Calculated properties

r²SCAN predicts that Fe substituting for In, with H added, near the a-HfO₂/a-In₂O₃ interface (3.0 Å into the amorphous In2O3 from interface 1) (remark: one site in one model; the glass itself may hold the carrier; includes a wider rearrangement of the stack; involves a charge at which the stack's own anions bond to each other; not checked against measurements) has a (+4/+3) charge transition level above the VBM of amorphous In₂O₃ of 1.05 eV, a (+4/+2) charge transition level above the VBM of amorphous In₂O₃ of 0.58 eV and a (+3/+1) charge transition level above the VBM of amorphous In₂O₃ of 0.62 eV.